Calculated properties

r2SCAN gives LiCrS in No. 216 a calculated bandgap of 0.6 eV.
r2SCAN predicts that Co₂S₃ in No. 12 has a calculated bandgap of 0.0 eV.